LaNiGa intermetallic (Pnma) was studied in DFT (r2SCAN), where its modulus of elasticity in shear equals 27 GPa and its Young modulus equals 73 GPa.